{"formula": "BAlP2", "sg": "P-4m2", "xc": "GLLB-SC", "me* [m₀]": 0.45}